gas-phase reaction Cu(nacnac)(NMe3) → Cu(nacnac) + NMe3, nacnac: N,N'-dimethyl-2,4-pentanediiminato
functional: a collision-limit estimate on r2SCAN-D4//PBE0-D3(BJ)
remark: not checked against measurements
upper limit of log10 k∞ (k∞ in s⁻¹) at 200 °C: 9.3
upper limit of log10 k∞ (k∞ in s⁻¹) at 300 °C: 10.9
upper limit of log10 k∞ (k∞ in s⁻¹) at 400 °C: 12.0

gas-phase reaction TiCl4(OH2) → TiCl4 + H2O
functional: a collision-limit estimate on ωB97M-V//PBE0-D3(BJ)
remark: not checked against measurements
upper limit of log10 k∞ (k∞ in s⁻¹) at 200 °C: 12.9

gas-phase reaction AlMe2(OCH2CF3) → AlMe2 + OCH2CF3
functional: a collision-limit estimate on ωB97M(2)//PBE0-D3(BJ)
remark: not checked against measurements
upper limit of log10 k∞ (k∞ in s⁻¹) at 200 °C: -37.1
upper limit of log10 k∞ (k∞ in s⁻¹) at 300 °C: -27.2
upper limit of log10 k∞ (k∞ in s⁻¹) at 400 °C: -20.3

the gas-phase reaction Ti(NMe2)3(dmae) → Ti(NMe2)3 + dmae, dmae: 2-dimethylaminoethoxo
functional: a collision-limit estimate on ωB97M(2)//PBE0-D3(BJ)
remark: not checked against measurements
upper limit of log10 k∞ (k∞ in s⁻¹) at 200 °C: -29.1
upper limit of log10 k∞ (k∞ in s⁻¹) at 300 °C: -20.3
upper limit of log10 k∞ (k∞ in s⁻¹) at 400 °C: -14.2

gas-phase reaction MgCp(OEt) → MgCp + OEt
functional: a collision-limit estimate on ωB97M-V//PBE0-D3(BJ)
remark: not checked against measurements
upper limit of log10 k∞ (k∞ in s⁻¹) at 200 °C: -25.6
upper limit of log10 k∞ (k∞ in s⁻¹) at 300 °C: -17.9
upper limit of log10 k∞ (k∞ in s⁻¹) at 400 °C: -12.5

the gas-phase reaction Si(GeH3)F3 → SiF3 + GeH3
functional: a collision-limit estimate on ωB97M(2)//PBE0-D3(BJ)
remark: not checked against measurements
upper limit of log10 k∞ (k∞ in s⁻¹) at 200 °C: -18.4
upper limit of log10 k∞ (k∞ in s⁻¹) at 300 °C: -12.0
upper limit of log10 k∞ (k∞ in s⁻¹) at 400 °C: -7.6

gas-phase reaction WOCl4(PH3) → WOCl4 + PH3
functional: a collision-limit estimate on r2SCAN-D4//PBE0-D3(BJ)
remark: not checked against measurements; at the collision or kT/h limit
upper limit of log10 k∞ (k∞ in s⁻¹) at 200 °C: 13.0

gas-phase reaction AlH3(SMe2) → AlH3 + Me2S
functional: a collision-limit estimate on r2SCAN-D4//PBE0-D3(BJ)
remark: not checked against measurements
upper limit of log10 k∞ (k∞ in s⁻¹) at 200 °C: 6.1
upper limit of log10 k∞ (k∞ in s⁻¹) at 300 °C: 7.9
upper limit of log10 k∞ (k∞ in s⁻¹) at 400 °C: 9.2

gas-phase reaction PbEt → Pb + Et
functional: a collision-limit estimate on r2SCAN-D4//PBE0-D3(BJ)
remark: not checked against measurements; spin-orbit coupling is treated only roughly
upper limit of log10 k∞ (k∞ in s⁻¹) at 200 °C: 4.1
upper limit of log10 k∞ (k∞ in s⁻¹) at 300 °C: 6.1
upper limit of log10 k∞ (k∞ in s⁻¹) at 400 °C: 7.6

the gas-phase reaction AuCl(PEt3) → AuCl + PEt3
functional: a collision-limit estimate on PBE0-D3(BJ)
remark: not checked against measurements
upper limit of log10 k∞ (k∞ in s⁻¹) at 200 °C: -15.9
upper limit of log10 k∞ (k∞ in s⁻¹) at 300 °C: -9.9
upper limit of log10 k∞ (k∞ in s⁻¹) at 400 °C: -5.7

the gas-phase reaction WCl3(NMe2)3 → WCl3(NMe2)2 + NMe2
functional: a collision-limit estimate on CCSD(T)//PBE0-D3(BJ)
remark: not checked against measurements
upper limit of log10 k∞ (k∞ in s⁻¹) at 200 °C: -4.3
upper limit of log10 k∞ (k∞ in s⁻¹) at 300 °C: 0.0
upper limit of log10 k∞ (k∞ in s⁻¹) at 400 °C: 3.0

gas-phase reaction Hf(iBu)(OMe)3 → Hf(OMe)3 + iBu
functional: a collision-limit estimate on PBE0-D3(BJ)
remark: not checked against measurements
upper limit of log10 k∞ (k∞ in s⁻¹) at 200 °C: -10.5
upper limit of log10 k∞ (k∞ in s⁻¹) at 300 °C: -4.8
upper limit of log10 k∞ (k∞ in s⁻¹) at 400 °C: -0.8

gas-phase reaction TeCl(OMe) → TeCl + OMe
functional: a collision-limit estimate on ωB97M(2)//PBE0-D3(BJ)
remark: not checked against measurements; spin-orbit coupling is treated only roughly
upper limit of log10 k∞ (k∞ in s⁻¹) at 200 °C: -7.4
upper limit of log10 k∞ (k∞ in s⁻¹) at 300 °C: -3.1
upper limit of log10 k∞ (k∞ in s⁻¹) at 400 °C: 0.0

gas-phase reaction NbCl4(hmds) → NbCl4 + hmds, hmds: bis(trimethylsilyl)amido
functional: a collision-limit estimate on r2SCAN-D4//PBE0-D3(BJ)
remark: not checked against measurements
upper limit of log10 k∞ (k∞ in s⁻¹) at 200 °C: -10.4
upper limit of log10 k∞ (k∞ in s⁻¹) at 300 °C: -4.8
upper limit of log10 k∞ (k∞ in s⁻¹) at 400 °C: -0.9

gas-phase reaction Cu(nacnac)(vtms) → Cu(nacnac) + SiMe3(vinyl), nacnac: N,N'-dimethyl-2,4-pentanediiminato, vtms: vinyltrimethylsilane
functional: a collision-limit estimate on ωB97M(2)//PBE0-D3(BJ)
remark: not checked against measurements
upper limit of log10 k∞ (k∞ in s⁻¹) at 200 °C: 2.8
upper limit of log10 k∞ (k∞ in s⁻¹) at 300 °C: 5.8
upper limit of log10 k∞ (k∞ in s⁻¹) at 400 °C: 7.9

gas-phase reaction AlCl3(PH3) → AlCl3 + PH3
functional: a collision-limit estimate on ωB97M(2)//PBE0-D3(BJ)
remark: not checked against measurements
upper limit of log10 k∞ (k∞ in s⁻¹) at 200 °C: 8.9
upper limit of log10 k∞ (k∞ in s⁻¹) at 300 °C: 10.3
upper limit of log10 k∞ (k∞ in s⁻¹) at 400 °C: 11.3

gas-phase reaction HfF2 → HfF + F
functional: a collision-limit estimate on r2SCAN-D4//PBE0-D3(BJ)
remark: not checked against measurements; spin-orbit coupling is treated only roughly; the program warned about an electronic state
upper limit of log10 k∞ (k∞ in s⁻¹) at 200 °C: -57.4
upper limit of log10 k∞ (k∞ in s⁻¹) at 300 °C: -44.5
upper limit of log10 k∞ (k∞ in s⁻¹) at 400 °C: -35.5

the gas-phase reaction GeH3Br → GeH3 + Br
functional: a collision-limit estimate on ωB97M-V//PBE0-D3(BJ)
remark: not checked against measurements
upper limit of log10 k∞ (k∞ in s⁻¹) at 200 °C: -20.1
upper limit of log10 k∞ (k∞ in s⁻¹) at 300 °C: -13.7
upper limit of log10 k∞ (k∞ in s⁻¹) at 400 °C: -9.3

gas-phase reaction BCl3(NH3) → BCl3 + NH3
functional: a collision-limit estimate on PBE0-D3(BJ)
remark: not checked against measurements
upper limit of log10 k∞ (k∞ in s⁻¹) at 200 °C: 6.3
upper limit of log10 k∞ (k∞ in s⁻¹) at 300 °C: 8.3
upper limit of log10 k∞ (k∞ in s⁻¹) at 400 °C: 9.6

gas-phase reaction In(NMe2) → In + NMe2
functional: a collision-limit estimate on CCSD(T)//PBE0-D3(BJ)
remark: not checked against measurements; spin-orbit coupling is treated only roughly
upper limit of log10 k∞ (k∞ in s⁻¹) at 200 °C: -10.5
upper limit of log10 k∞ (k∞ in s⁻¹) at 300 °C: -5.8
upper limit of log10 k∞ (k∞ in s⁻¹) at 400 °C: -2.6

gas-phase reaction ZrF4(PMe3) → ZrF4 + PMe3
functional: a collision-limit estimate on ωB97M(2)//PBE0-D3(BJ)
remark: not checked against measurements
upper limit of log10 k∞ (k∞ in s⁻¹) at 200 °C: 8.6
upper limit of log10 k∞ (k∞ in s⁻¹) at 300 °C: 10.2
upper limit of log10 k∞ (k∞ in s⁻¹) at 400 °C: 11.3

gas-phase reaction TaCl4(NHEt) → TaCl4 + NHEt
functional: a collision-limit estimate on ωB97M(2)//PBE0-D3(BJ)
remark: not checked against measurements
upper limit of log10 k∞ (k∞ in s⁻¹) at 200 °C: -18.4
upper limit of log10 k∞ (k∞ in s⁻¹) at 300 °C: -11.8
upper limit of log10 k∞ (k∞ in s⁻¹) at 400 °C: -7.2

gas-phase reaction B(SiH3)Cl2 → BCl2 + SiH3
functional: a collision-limit estimate on CCSD(T)//PBE0-D3(BJ)
remark: not checked against measurements
upper limit of log10 k∞ (k∞ in s⁻¹) at 200 °C: -21.7
upper limit of log10 k∞ (k∞ in s⁻¹) at 300 °C: -14.9
upper limit of log10 k∞ (k∞ in s⁻¹) at 400 °C: -10.1

gas-phase reaction Cu(hfac)(OH2) → Cu(hfac) + H2O, hfac: hexafluoroacetylacetonato
functional: a collision-limit estimate on PBE0-D3(BJ)
remark: not checked against measurements
upper limit of log10 k∞ (k∞ in s⁻¹) at 200 °C: 7.6
upper limit of log10 k∞ (k∞ in s⁻¹) at 300 °C: 9.2
upper limit of log10 k∞ (k∞ in s⁻¹) at 400 °C: 10.3